formula, system, method, result
second intermediate in the aqueous cleavage of the Si-N bond of Si(NH2)2-NH in the ring Si(NH2)2NH(SiH2NH) (a cluster model of silicon nitride) by HF2⁻, "3 further explicit waters, etchant at 1 mol/L, associative path; at this point: adduct", ωB97M-V/SMD//B3LYP-D4, WBI(Si–N_leaving) 0.30; q_IAO(central Si) 1.78 e; IAO atomic charge on the departing N atom -0.99 e; new-bond Si–F Wiberg index 0.52
the first transition state in the aqueous cleavage of the Si-N bond of Si(OH)3-N(CH3)2 (a cluster model of SiCN) by HF, "3 further explicit waters, etchant at 1 mol/L, associative path; at this point: Si-F forms", ωB97M-V/SMD//B3LYP-D4, WBI(Si–N_leaving) 0.49; q_IAO(central Si) 1.87 e; IAO atomic charge on the departing N atom -0.49 e; Wiberg bond order of the Si–F bond being formed 0.18
"TS3 of the aqueous Si(NHSiH₃)₂(NH₂)-NHSiH₃ + H₃PO₄ reaction (Si–N cleavage, cluster model of SiN_x)", "3 further explicit waters, etchant at 1 mol/L, associative path; at this point: Si-N breaks", ωB97M-V/SMD//B3LYP-D4, WBI(Si–N_leaving) 0.16; q_IAO(central Si) 1.79 e; IAO atomic charge on the departing N atom -0.99 e
fourth transition state in the aqueous cleavage of the Si-N bond of Si(OH)3-NHSiH3 (a cluster model of silicon nitride) by HO2⁻ (keeping its O-O bond), "3 further explicit waters, etchant at 1 mol/L, associative path; at this point: Si-N breaks", ωB97M-V/SMD//B3LYP-D4, WBI(Si–N_leaving) 0.20; q_IAO(central Si) 1.84 e; IAO atomic charge on the departing N atom -0.97 e
second intermediate in the aqueous cleavage of the Si-N bond of Si(OH)3-NH2 (a cluster model of silicon nitride) by F⁻, "4 further explicit waters, etchant at 1 mol/L, associative path; at this point: adduct", ωB97M-V/SMD//B3LYP-D4, WBI(Si–N_leaving) 0.42; q_IAO(central Si) 1.89 e; IAO atomic charge on the departing N atom -0.77 e; new-bond Si–F Wiberg index 0.50
second reaction intermediate for cleavage of the Si–N bond in Si(NH₂)₂(OH)-NHSiH₃ (silicon nitride cluster model) by H₂PO₄⁻ in aqueous solution, "3 further explicit waters, etchant at 1 mol/L, associative path; at this point: adduct", ωB97M-V/SMD//B3LYP-D4, WBI(Si–N_leaving) 0.41; q_IAO(central Si) 1.78 e; IAO atomic charge on the departing N atom -0.95 e
third intermediate in the aqueous cleavage of the Si-N bond of Si(CH3)(NH2)2-NHSiH3 (a cluster model of SiCN) by HF, "3 further explicit waters, etchant at 1 mol/L, associative path; at this point: adduct", ωB97M-V/SMD//B3LYP-D4, WBI(Si–N_leaving) 0.77; q_IAO(central Si) 1.68 e; IAO atomic charge on the departing N atom -1.18 e; new-bond Si–O Wiberg index 0.76
"TS3 of the aqueous Si(NHSiH₃)F₂-NHSiH₃ + H₃PO₄ reaction (Si–N cleavage, cluster model of SiN_x)", "3 further explicit waters, etchant at 1 mol/L, associative path; at this point: Si-N breaks", ωB97M-V/SMD//B3LYP-D4, WBI(Si–N_leaving) 0.10; q_IAO(central Si) 1.99 e; IAO atomic charge on the departing N atom -1.01 e
"first transition state in the aqueous cleavage of the Si-N bond of SiH-NH at a corner of the cage Si4(NH)6, whose other corners bear H (a cluster model of silicon nitride) by HF2⁻", "3 further explicit waters, etchant at 1 mol/L, associative path; at this point: Si-F forms", ωB97M-V/SMD//B3LYP-D4, WBI(Si–N_leaving) 0.59; q_IAO(central Si) 1.47 e; IAO atomic charge on the departing N atom -0.98 e; Wiberg bond order of the Si–F bond being formed 0.14
first transition state in the aqueous cleavage of the Si-N bond of Si(NH2)3-N(CH3)2 (a cluster model of SiCN) by acid hydrolysis with H3O⁺, "3 further explicit waters, etchant at 1 mol/L, associative path; at this point: Si-O forms", ωB97M-V/SMD//B3LYP-D4, WBI(Si–N_leaving) 0.51; q_IAO(central Si) 1.72 e; IAO atomic charge on the departing N atom -0.47 e; Wiberg bond order of the Si–O bond being formed 0.17
first transition state in the aqueous cleavage of the Si-N bond of Si(OH)3-NHCH3 (a cluster model of SiCN) by acid hydrolysis with H3O⁺, "3 further explicit waters, etchant at 1 mol/L, associative path; at this point: Si-O forms", ωB97M-V/SMD//B3LYP-D4, WBI(Si–N_leaving) 0.50; q_IAO(central Si) 1.88 e; IAO atomic charge on the departing N atom -0.63 e; Wiberg bond order of the Si–O bond being formed 0.22
sixth transition state in the aqueous cleavage of the Si-N bond of Si(NH2)3-N(SiH3)2 (a cluster model of silicon nitride) by water (helped by HF), "3 further explicit waters, etchant at 1 mol/L, associative path; at this point: 2 H transfers", ωB97M-V/SMD//B3LYP-D4, WBI(Si–N_leaving) 0.41; q_IAO(central Si) 1.72 e; IAO atomic charge on the departing N atom -1.10 e
first transition state for H₃PO₄-assisted hydrolysis of the Si–N bond in Si(OH)₃-NHCH₃ (SiCN cluster model) in aqueous solution, "3 further explicit waters, etchant at 1 mol/L, associative path; at this point: Si-O forms", ωB97M-V/SMD//B3LYP-D4, WBI(Si–N_leaving) 0.49; q_IAO(central Si) 1.88 e; IAO atomic charge on the departing N atom -0.63 e; Wiberg bond order of the Si–O bond being formed 0.21
second transition state in the aqueous cleavage of the Si-N bond of Si(NH2)3-N(SiH3)2 (a cluster model of silicon nitride) by HF with acetic acid, "3 further explicit waters, etchant at 1 mol/L, its parts already together, associative path; at this point: H transfer", ωB97M-V/SMD//B3LYP-D4, WBI(Si–N_leaving) 0.72; q_IAO(central Si) 1.76 e; IAO atomic charge on the departing N atom -1.32 e
second transition state in the aqueous cleavage of the Si-N bond of Si(NH2)3-NHSiH3 (a cluster model of silicon nitride) by F⁻ with NH4⁺, "3 further explicit waters, etchant at 1 mol/L, its parts already together, associative path; at this point: H transfer", ωB97M-V/SMD//B3LYP-D4, WBI(Si–N_leaving) 0.48; q_IAO(central Si) 1.75 e; IAO atomic charge on the departing N atom -1.07 e
first transition state of the Si-N bond-breaking wet-etch reaction between aqueous HF and Si(NH₂)₃-NHSi(NH₂)₃ (SiN_x cluster model), "3 further explicit waters, etchant at 1 mol/L, associative path; at this point: Si-F forms", ωB97M-V/SMD//B3LYP-D4, WBI(Si–N_leaving) 0.79; q_IAO(central Si) 1.75 e; IAO atomic charge on the departing N atom -1.18 e; Wiberg bond order of the Si–F bond being formed 0.18
"TS3 of the aqueous SiF₃-NHSiH₃ + HF reaction (Si–N cleavage, cluster model of SiN_x)", "3 further explicit waters, etchant at 1 mol/L, associative path; at this point: Si-O forms", ωB97M-V/SMD//B3LYP-D4, WBI(Si–N_leaving) 0.48; q_IAO(central Si) 2.05 e; IAO atomic charge on the departing N atom -0.96 e; Wiberg bond order of the Si–O bond being formed 0.05
third transition state in the aqueous cleavage of the Si-N bond of Si(NH2)(OH)2-NHSiH3 (a cluster model of silicon nitride) by water, "3 further explicit waters, in pure water, associative path; at this point: H transfer", ωB97M-V/SMD//B3LYP-D4, WBI(Si–N_leaving) 0.40; q_IAO(central Si) 1.82 e; IAO atomic charge on the departing N atom -0.93 e
transition state of the second step of aqueous silicon–nitrogen bond cleavage by HF₂⁻ in the silicon nitride model compound Si(NH₂)₂F–NHSiH₃, "4 further explicit waters, etchant at 1 mol/L, associative path; at this point: H transfer", ωB97M-V/SMD//B3LYP-D4, WBI(Si–N_leaving) 0.76; q_IAO(central Si) 1.84 e; IAO atomic charge on the departing N atom -1.19 e
second intermediate in the H₃PO₄-assisted hydrolysis of the Si–N bond of SiH(OH)₂-NHSiH₃ (silicon nitride cluster model) in aqueous solution, "3 further explicit waters, etchant at 1 mol/L, associative path; at this point: adduct", ωB97M-V/SMD//B3LYP-D4, WBI(Si–N_leaving) 0.36; q_IAO(central Si) 1.60 e; IAO atomic charge on the departing N atom -0.94 e
the second intermediate in the aqueous cleavage of the Si-N bond of Si(NH2)2-NH in the ring Si(NH2)2NH(SiH2NH)2 (a cluster model of silicon nitride) by water, "3 further explicit waters, in pure water, associative path; at this point: adduct", ωB97M-V/SMD//B3LYP-D4, WBI(Si–N_leaving) 0.42; q_IAO(central Si) 1.74 e; IAO atomic charge on the departing N atom -0.96 e; new-bond Si–O Wiberg index 0.80
fifth transition state in the aqueous cleavage of the Si-N bond of Si(NH2)2F-NHSiH3 (a cluster model of silicon nitride) by water (helped by HF), "3 further explicit waters, etchant at 1 mol/L, associative path; at this point: 2 H transfers", ωB97M-V/SMD//B3LYP-D4, WBI(Si–N_leaving) 0.66; q_IAO(central Si) 1.80 e; IAO atomic charge on the departing N atom -1.20 e
third intermediate in the aqueous cleavage of the Si-N bond of Si(NH2)2(OH)-NHSiH3 (a cluster model of silicon nitride) by H2SO4, "3 further explicit waters, etchant at 1 mol/L, its parts already together, associative path; at this point: adduct", ωB97M-V/SMD//B3LYP-D4, WBI(Si–N_leaving) 0.79; q_IAO(central Si) 1.79 e; IAO atomic charge on the departing N atom -1.18 e
intermediate in the aqueous cleavage of the Si-N bond of Si(OH)3-NH2 (a cluster model of silicon nitride) by acid hydrolysis with H3O⁺, "no further explicit waters, etchant at 1 mol/L, associative path; at this point: adduct", ωB97M-V/SMD//B3LYP-D4, WBI(Si–N_leaving) 0.49; q_IAO(central Si) 1.90 e; IAO atomic charge on the departing N atom -0.77 e